Simulation summary

Compound; Symmetry; Theory; Enthalpy of formation [eV/atom]
Ta₆MoW₄Cu intermetallic; Imm2, No. 44; MACE-MPA-0 (machine-learned potential); -0.06